r²SCAN on HSE06 geometries run on hexagonal GeO2, nitrogen at the oxygen position complexed with hafnium at the germanium position, spin-1 center in the +1 charge state, symmetry close to C1 (remark: such values missed their lab check; not corrected for spin contamination; values under 150 MHz may be the supercell's) finished: DSS = 53519 MHz, unsigned ZFS E value (electron spin dipolar term only) = 10 MHz